{"formula": "layered hexagonal (held flat) ZnO with Be on 41.7% of the cation sites", "case": "stress-free, one quasi-random Zn28Be20O48 cell", "xc": "r2SCAN+rVV10", "average volume per cation [Å³]": 19.67, "c/a axial ratio": 1.565}
{"formula": "4H-SiC", "case": "Sb–vacancy complex (Sb_Si–v_Si), in the lowest form on its migration path", "xc": "DFT-HSE06", "remark": "a rival form or path lies close; not checked against measurements", "V_rel (q = +1, EF = VBM) [Å³]": -1.8, "relaxation volume (charge state +1, electron reservoir at the CBM) [Å³]": -1.4}
{"formula": "Al,Si-codoped m-HfO2 (P21/c), 6.25% Al and 3.12% Si per cation site, compensating V_O on 1.56% of O sites", "case": "stress-free, one quasi-random Hf29Al2SiO63 cell", "xc": "r2SCAN+rVV10", "mean qB(Al) [e]": 2.59, "mean qB(Hf) [e]": 2.72, "mean qB(Si) [e]": 3.29, "mean qB(O) [e]": -1.39}
{"formula": "gaseous In(MeCp)", "xc": "PBE0-D3(BJ)", "shortest In-C bond in the coordination sphere of the central atom [angstrom]": 2.600, "longest In-C bond length, centre to ligand [angstrom]": 2.630, "intrinsic atomic orbital charge on the central In [e]": 0.35, "Bader charge of the central In atom [e]": 0.53}
{"formula": "the reaction CCHCHCCHCHCH2CO* + O* → CCHCHCCHCHCHCO* + OH* on Rh(211)", "xc": "rev-vdW-DF2", "remark": "not checked against measurements", "ΔE_rxn (species adsorbed separately) [eV]": -0.21}
{"formula": "Si", "sg": "Fd-3m, cubic", "case": "periodically ordered alloy containing 1 Zn_Si per 16 Si lattice sites, neutral Si15Zn cell of symmetry F-43m, in shear on (111) along [11-2], other stresses relaxed", "xc": "DFT-r2SCAN", "shortest Si–Zn bond length at peak stress among bonds present in the unstrained crystal [angstrom]": 2.39, "length of the longest original Si–Zn bond at the stress maximum [angstrom]": 2.48, "minimum Si–Si distance at maximum stress among atoms that are neighbors in the unstrained crystal [angstrom]": 2.28, "longest Si–Si bond length at peak stress (bonds as defined in the unstrained crystal) [angstrom]": 2.44}
{"formula": "SiH2OC(CH3)(CHC(CH3)(O)) adsorbed on the Ru(0001) surface", "xc": "r2SCAN+rVV10//rev-vdW-DF2", "remark": "the same calculation in rev-vdW-DF2 missed its lab check", "formation energy (gas-phase reference states: CH4, H2O, SiH4, H2) [eV]": 1.55}
{"formula": "Cu self-diffusion in the plane of the Σ9 (114)[1-10] symmetric tilt GB of fcc Cu", "xc": "RPBE", "remark": "the same calculation in r2SCAN missed its lab check", "diffusion barrier of the Cu vacancy along [1-10] [eV]": 0.24, "diffusion barrier of the Cu vacancy along [22-1] [eV]": 0.52, "Cu SIA migration energy along [1-10] [eV]": 0.30, "Cu SIA migration energy along [22-1] [eV]": 0.43}
{"formula": "β-Si3N4(0001) with 6.0 NH2 and 6.0 NH per nm²", "case": "band of the umbrella of CH3 bonded to N (3 modes per cell) at the reacting site after the step N-H* + Hf(NEtMe)4 → N-Hf(NEtMe)3* + HNEtMe, 1.5 nm² cell", "xc": "rev-vdW-DF2", "remark": "not checked against measurements; the product may have lower forms", "out-of-plane IR intensity per cell [km/mol]": 0.5}
{"formula": "an isolated pair of neutral Si and Hf atoms", "case": "lowest electronic state found, relative to the separate atoms", "xc": "scalar-relativistic ωB97M-V", "remark": "not checked against measurements; lacks spin-orbit coupling, which matters here", "interatomic potential energy U(r) at r = 0.9 Å [eV]": 184.2, "interatomic potential energy U(r) at r = 1 Å [eV]": 118.1, "interatomic potential energy U(r) at r = 1.1 Å [eV]": 75.68, "interatomic potential energy U(r) at r = 1.2 Å [eV]": 48.34, "interatomic potential energy U(r) at r = 1.3 Å [eV]": 30.77, "interatomic potential energy U(r) at r = 1.4 Å [eV]": 19.44}
{"formula": "SiH2Cl2(ads) → SiHCl2(ads) + H(ads) on C54-TiSi2(131) (Si/Ti termination, a < b < c)", "xc": "harmonic transition-state theory on r2SCAN+rVV10//rev-vdW-DF2", "remark": "the same calculation in rev-vdW-DF2 missed its lab check on barriers; it probably has a faster way to split", "log10 k_fwd (s⁻¹) at 200 °C": 12.5, "log10 k_fwd (s⁻¹) at 300 °C": 12.5, "log10 k_fwd (s⁻¹) at 400 °C": 12.5, "common logarithm of the rate constant of the back reaction in s⁻¹ per site, at 300 °C and unit coverages": 8.5, "log10 of the reaction probability per gas-surface collision at 300 °C": 0.0}
{"formula": "CH3F adsorbed on (10-11)-oriented ε-TaN terminated by nitrogen atoms", "xc": "rev-vdW-DF2", "shortest F-Ta distance (adsorbate F, surface Ta) [angstrom]": 2.25, "length of the longest C-H bond within the adsorbed species [angstrom]": 1.10, "adsorbate C–F bond length [angstrom]": 1.46}
{"formula": "O_i in amorphous InGaZnO4 generated with a cooling rate of 270 K/ps", "case": "at a site where it rests at charge 0 as a peroxide ion, with O bonded to Ga at 1.98 Å, Ga at 2.12 Å, and O bonded to In at 2.09 Å, In at 2.22 Å", "xc": "HISS", "remark": "a learned potential made the glass; not checked against measurements, and a related check on crystals missed; a single hole may be bound too weakly; one site in one model; a lower form of another sort isn't counted", "(0/-1) acceptor level below the conduction band [eV]": 1.07, "(-1/-2) double acceptor level below the conduction band [eV]": 2.25, "acceptor ionization energy (0/-1) [eV]": 2.12, "(-1/-2) double acceptor level above the valence band [eV]": 0.94}
{"formula": "surface dissociation step HCO* + * → CO* + H* on Al/Sc-terminated Al3Sc(111)", "xc": "harmonic transition-state theory on rev-vdW-DF2", "remark": "this method missed its lab check on barriers", "log10 k_fwd (s⁻¹) at 200 °C": 6.0, "log10 k_fwd (s⁻¹) at 300 °C": 7.5, "log10 k_fwd (s⁻¹) at 400 °C": 8.6, "common logarithm of the rate constant of the back reaction in s⁻¹ per site, at 300 °C and unit coverages": 6.9}
{"formula": "VSi2", "sg": "P6_222, hexagonal", "case": "(10-12) face, outer planes as cut: VSi/Si/Si2/Si at depths of 0.0/0.4/0.8/1.3 Å", "xc": "r2SCAN+rVV10//rev-vdW-DF2", "remark": "not checked against measurements", "electron work function [eV]": 4.6, "expt.": "VSi2 (P6222): work function 3.2 eV (298 K)"}
{"formula": "gas-phase reaction Ti(nPr)4 → TiH(nPr)3 + propene", "xc": "transition-state theory on CCSD(T)//ωB97M-V", "remark": "not checked against measurements; the saddle lies below the separated products", "lg(k∞/s⁻¹) at T = 200 °C": -0.1, "lg(k∞/s⁻¹) at T = 300 °C": 2.1, "lg(k∞/s⁻¹) at T = 400 °C": 3.7}
{"formula": "α-cristobalite SiO2(101) with a single-silanol density of 4.9 nm⁻²", "case": "reaction O-InMe2* + NH2 → O-InMe(CH2)* + NH3 (hydrogen abstraction by a radical; following O-H* + InMe3 → O-InMe2* + CH4; the grafted In is bonded to one O and one OH of the surface), 1.63 nm² cell", "xc": "r2SCAN+rVV10", "vacuum-referenced highest occupied level of the unreacted slab [eV]": -6.59, "pre-reaction slab LUMO (vs. vacuum) [eV]": -1.41, "outward dipole moment of the cell at the transition state relative to the unreacted surface [e Å]": -0.11}
{"formula": "hydroxylated α-Al2O3(0001), with 15.3 bridging OH per nm²", "case": "reaction O-H* + Ta(NMe2)5 → O-Ta(NMe2)4* + HNMe2 (first ligand exchange), 1.37 nm² cell", "xc": "r2SCAN+rVV10", "remark": "not checked against measurements", "ΔE_ads before reaction (negative if bound) [eV]": -0.90, "energy of the separated products relative to the separated reactants, at the best site found [eV]": -0.92, "ΔE_rxn from the separated reactants to the adsorbed products, prior to desorption [eV]": 0.30}
{"formula": "H2O adsorbed on fluorinated hexagonal La2O3(0001), with 15.0 F per nm²", "case": "coverage 0.83 per nm², intact", "xc": "ωB97M-V//r2SCAN+rVV10", "remark": "not checked against measurements; one of several forms of this termination; the surface is metastable, as it has a lower form; a bond of the surface opens", "E_slab+ads − E_slab − E_ads,free [eV]": -0.79}
{"formula": "[Cu(C2H4NO2)(H2O)3]⁺(aq)", "case": "square pyramidal, doublet, ligand bound by 1 O on N and 1 carbonyl O, protonated at amide N; ligand, in any protonation state: acetohydroxamate", "xc": "ωB97M-V/SMD//B3LYP-D4 with 12 explicit outer waters", "total IAO charge on the outer water molecules [e]": 0.31}
{"formula": "freestanding HfO2 membrane with (010) faces and 6 cation layers, derived from the polar oIII polymorph (Pca2_1)", "case": "polar axis c, with 1 HF taken up on each face per 26 Å² cell", "xc": "one-shot HSE06 on r2SCAN+rVV10 orbitals and geometries", "remark": "this method missed its lab check; sensitive to the arrangement of H; the k-mesh can miss a band edge", "average bulk-referenced IP of the two surfaces [eV]": 9.05}
{"formula": "gas-phase reaction SnCl3(OMe) → SnCl3 + OMe", "xc": "r2SCAN-D4//PBE0-D3(BJ)", "remark": "not checked against measurements", "bond dissociation enthalpy at 298 K [kJ/mol]": 271.9}
{"formula": "elementary step H2O(ads) + F(ads) → HF(ads) + OH(ads) on θ-CuAl2(001) with Al termination", "xc": "harmonic transition-state theory on optB88-vdW//rev-vdW-DF2", "remark": "the same calculation in rev-vdW-DF2 missed its lab check on barriers; a lower minimum than the products' lies just after the saddle", "common logarithm of the rate constant of the back reaction in s⁻¹ per site, at 300 °C and unit coverages": 13.1}
{"formula": "Al(N(CH3)2)F2 adsorbed on Al/Ni-terminated NiAl(110)", "xc": "rev-vdW-DF2", "shortest Al-Ni distance (adsorbate Al, surface Ni) [angstrom]": 2.35, "shortest Al-Al bond length at the adsorbate/surface interface [angstrom]": 2.85, "shortest N-Al distance (adsorbate N, surface Al) [angstrom]": 2.04, "shortest F-Al distance (adsorbate F, surface Al) [angstrom]": 1.92, "adsorbate Al–N bond length [angstrom]": 1.95, "adsorbate C–N bond length [angstrom]": 1.48}
{"formula": "gaseous AlCl3(C2H4)", "case": "name: trichloro(ethylene)aluminium", "xc": "binary-encounter-Bethe (BEB) theory on Hartree-Fock orbitals with an ωB97M-V threshold", "remark": "not checked against measurements", "Maxwellian electron-impact ionization rate coefficient at Te = 2 eV [m³/s]": 2.3e-16, "Maxwellian electron-impact ionization rate coefficient at Te = 3 eV [m³/s]": 2.4e-15, "Maxwellian electron-impact ionization rate coefficient at Te = 5 eV [m³/s]": 1.9e-14, "Maxwellian electron-impact ionization rate coefficient at Te = 10 eV [m³/s]": 1.1e-13}
{"formula": "oxidative attack by aqueous H2O2 on the Ge–H bond of the Ge model cluster Ge(GeH3)2(OH)-H", "case": "3 further explicit waters, etchant at 1 mol/L, one-step oxidation", "xc": "B3LYP-D4/C-PCM", "remark": "this method missed its lab check; B3LYP-D4 and ωB97M-V disagree, so the saddle may be misplaced; ωB97M-V's barriers for Ge and SiGe are far above those from measured etch rates", "ΔG(lower → upper point) at T = 25 °C using the barrier-determining pair from ωB97M-V [kJ/mol]": 109.0}
{"formula": "Ca adatom on free-standing DV-graphene with 4 rim C atoms exchanged for O", "xc": "HSE06+rVV10 on r2SCAN+rVV10 geometries", "remark": "the same calculation in r2SCAN+rVV10 missed its lab check", "binding energy at the most stable site, relative to the free atom (positive = bound) [eV]": 2.53, "ETS (through-sheet penetration, free atom = 0) [eV]": -0.72, "lowest-energy-site energy with respect to an adatom on the pristine monolayer [eV]": -1.63, "transition-state energy of through-layer migration, adatom on the pristine layer as reference [eV]": 0.18}
{"formula": "the third transition state in the aqueous cleavage of the Si-O bond of Si(OH)2-O in the ring Si(OH)2O(Si(OH)2O)3 (a cluster model of SiO2) by HF with H3O⁺", "case": "3 further explicit waters, etchant at 1 mol/L, its parts already together, associative path; at this point: H transfer", "xc": "B3LYP-D4/C-PCM", "length of the Si–O bond to the leaving group [angstrom]": 1.847, "imaginary frequency magnitude [1/cm]": 432}
{"formula": "manganese–zirconium neutral-atom pair in isolation", "case": "lowest electronic state found, spin-unrestricted", "xc": "scalar-relativistic r2SCAN", "total spin squared ⟨S²⟩ at an interatomic distance of 2 Å": 2.65}
{"formula": "interstitial S inside the layer in free-standing monolayer 2H-MoS2", "xc": "DFT-HSE06", "remark": "the same atoms are lower as another defect; such values missed their lab check", "(-1/-2) double acceptor level above the valence band [eV]": 2.54, "(-1/-2) double acceptor level below the conduction band [eV]": -0.32, "CTL (-1/-2) w.r.t. vacuum [eV]": -3.83}
{"formula": "ZrO2:Y (Pca2₁, 18.8% cation-site substitution, 4.69% of O sites vacant for charge balance)", "case": "stress-free, one quasi-random Zr26Y6O61 cell", "xc": "r2SCAN+rVV10", "remark": "the polar phase is strongly distorted; a more distorted form of the stress-free polar phase is lower", "average low-frequency dielectric constant at constant strain": 29.0, "mean optical dielectric constant": 4.79, "εa at fixed strain (static, long axis)": 23.0, "strain-clamped static dielectric constant εbb": 26.5, "static k value along the polar c axis at fixed strain": 37.6}
{"formula": "Ir", "sg": "Fm-3m, cubic", "case": "brittle cleavage parallel to the (111) crystallographic plane, cut between atomic planes 2.22 Å apart", "xc": "RPBE on rescaled r2SCAN geometries", "remark": "not checked against measurements", "relaxed cleavage energy (sum over both faces, 1×1 cell) [J m-2]": 4.16, "ideal work of separation W_sep to create two unrelaxed surfaces [J m-2]": 4.22, "maximum traction under rigid separation (estimated at the r2SCAN peak-traction opening) [GPa]": 37.6}